When Li$_4$Si$_2$SeS$_5$ [P1] is calculated with HSE, the mean distance from S to its 4 nearest neighbours is 2.343 Å.
We ran r²SCAN on MgCdZnSe$_2$S [P1] and found that its mean distance from S to its 4 nearest neighbours is 2.462 Å.
When Mg$_2$Cd$_2$Se$_2$TeS [P1] is calculated with r²SCAN, the mean distance from S to its 4 nearest neighbours is 2.527 Å.
We ran r²SCAN on NaCd$_2$InSe$_3$S [Cm] and found that its mean distance from S to its 4 nearest neighbours is 2.578 Å and its mean distance from Se to its 4 nearest neighbours is 2.684 Å.
We ran HSE on HgZn3SeTeS2 [Pmm2] and found that its mean distance from S to its 4 nearest neighbours is 2.437 Å.
We ran r²SCAN on Zn$_4$Se$_2$STe [Cm] and found that its mean distance from S to its 4 nearest neighbours is 2.390 Å and its mean distance from Se to its 4 nearest neighbours is 2.468 Å.
We ran GGA-PBEsol on Zn6Se2TeS3 [P1] and found that its mean distance from S to its 4 nearest neighbours is 2.340 Å.
When MgCd3Te2S2 [Fmm2] is calculated with HSE, the mean distance from S to its 4 nearest neighbours is 2.572 Å.
We ran HSE on MgHg$_2$ZnTeS$_3$ [Cm] and found that its mean distance from S to its 4 nearest neighbours is 2.505 Å and its mean distance from Te to its 4 nearest neighbours is 2.733 Å.
When NaCd$_2$GaSeS$_3$ [Cm] is calculated with r²SCAN, the mean distance from S to its 4 nearest neighbours is 2.529 Å and the mean distance from Se to its 4 nearest neighbours is 2.634 Å.
We ran HSE on Hg$_2$Zn$_2$SeS$_3$ [C2] and found that its mean distance from S to its 4 nearest neighbours is 2.463 Å and its mean distance from Se to its 4 nearest neighbours is 2.555 Å.